r²SCAN ΔSCF on r²SCAN+rVV10 geometries predicts that a C atom (in a molecule with no bond to the surface; bonded to H and 2 C; one of 5 alike) of intact adsorbed aniline on amorphous SiO2 bearing 4.1 OH groups per square nanometer (adsorption density 0.69 nm⁻²) (remark: its lab check passed, but had no case like this; one small patch, and a learned potential made the glass; the surface is metastable, as it has a lower form) has a C 1s binding energy (referenced to the vacuum level of the adsorbate-free surface, calibrated to one measured line) of 289.98 eV.